DFT results

| compound | symmetry | functional | remark | volume [Å3/atom] |
|---|---|---|---|---|
| Zr2NbAu | P4/mmm | r2SCAN+SOC | - | 20 |
| V3Cr | Immm | GGA-PBEsol | - | 12 |
| SrMg6Zn4 | P-6m2 | r2SCAN+SOC | - | 21 |
| thortveitite-type Sc2Ge2O7 | C2/m | r²SCAN | - | 12 |
| V2W | P63/mmc | MACE-MPA-0 (machine-learned potential) | - | 14 |
| Rb2NaLiTe2 | P-4m2 | r²SCAN | - | 35 |
| CaBe2P2 | P-3m1 | HSE | - | 16 |
| BaMg2PtAu | Fmm2 | SCAN+rVV10 | - | 23 |
| BaSr3N2FBr | P2/m | r²SCAN | - | 23 |
| Ru2Co | P-3m1 | r²SCAN | doubtful | 13 |
| Co6LiZnGa4 | I4/mmm | HSE | - | 11 |
| Ti3V3Pt2 | R32 | HSE03 | - | 15 |
| HfPdCuSi2 | I-4m2 | r²SCAN | - | 15 |
| VMo4Ir5 | P4/mmm | PET-OMAD-S (machine-learned potential) | - | 14 |
| zincblende SnC | - | MACE-MPA-0 (machine-learned potential) | - | 16 |
| Co3Ge2 | C2/m | r²SCAN | - | 12 |